First-principles data

r2SCAN run on Pd5AuSn4 (space group Immm) finished: closest Pd–Sn contact distance = 2.70 Å, closest Au–Sn contact distance = 2.83 Å
r2SCAN run on La2Ru2Sn2N (space group #12) finished: closest Ru–N contact distance = 1.87 Å, closest Ru–Sn contact distance = 2.66 Å, closest La–N contact distance = 2.77 Å
r2SCAN run on Li4Zn2SnGe (space group #115) finished: closest Li–Ge contact distance = 2.67 Å, closest Li–Li contact distance = 2.67 Å, closest Li–Zn contact distance = 2.68 Å, closest Zn–Sn contact distance = 2.77 Å
r²SCAN+rVV10 run on C15H14AuCl2NS2 (space group #15) finished: closest H–C contact distance = 1.08 Å, closest N–C contact distance = 1.31 Å, closest C–C contact distance = 1.39 Å, closest C–S contact distance = 1.73 Å, closest Au–S contact distance = 2.32 Å, closest Au–Cl contact distance = 2.33 Å